r2SCAN gives Ga substituting for As at the Ga-core 60° perfect dislocation in gallium(III) arsenide (#216) (Burgers vector 1/2⟨110⟩, line along ⟨110⟩, glide plane (111), core structure: glide set, with a 5/7 ring and a single period, one defect per 16.0 Å of line) a nearest-neighbor distance of Ga in bulk, q = -1 of 2.38 angstrom, a q_Löwdin(Ga), bulk, defect charge -1 of -0.25 e and a local magnetic moment of Ga in the bulk host, charge state -1 (Hirshfeld partitioning) of 0.20 Bohr magnetons.